crystal; space group; system; theory; remark; result
Nb₂WGe₂; P4/mbm, #127; -; DFT-r2SCAN; -; formation energy -0.24 eV/atom
Mg₃HgZn₂Te₆; P3m1, #156; Ag_Hg defect, 1 out of 4; DFT-PBEsol; doubtful: the moment doesn't fit the electron count, so bands are partly filled on this k-mesh; "theoretical widest gap near the Fermi level 0.664 eV; theoretical gap between filled and empty levels 0.000 eV"
IrPd₅ (112̄0); P6̄m2, #187; thickness t = 4.1 Å; DFT-r2SCAN; -; work function 4.69 eV
Ba₂SrSb₂ (101̄1); P3̄m1, #164; thickness t = 12.3 Å; DFT (LDA); -; electron affinity 2.19 eV